r2SCAN gives decohesion at a (111) layer of copper atoms substituting for cobalt in CoSi2 (No. 225) (fluorite-type structure, 2.05 Cu per nm² (1 per 4 primitive surface cells), charge-neutral cell, cleaved between atomic planes 1.53 Å apart, Si-terminated on both sides) (remark: not checked against measurements) a change in relaxed work of separation per Cu atom (bulk-to-surface segregation energy, negative if embrittling) of -0.42 eV, a relative shift of the relaxed separation work from the pure-crystal value of -4.1 % and a relaxed W_sep (total for the two surfaces) of 3.22 J/m².
RPBE on rescaled r²SCAN geometries predicts that cleavage through a sheet of Cu on Ru sites in the (0001) plane of Ru (P63/mmc) (5.26 Cu per nm² or 1 per 3 primitive cells of the plane, neutral cell, cut between atomic planes 2.13 Å apart) (remark: the same calculation in r2SCAN missed its lab check) has a change in relaxed work of separation per Cu atom (bulk-to-surface segregation energy, negative if embrittling) of -0.87 eV and a relative shift of the relaxed separation work from the pure-crystal value of -14.8 %.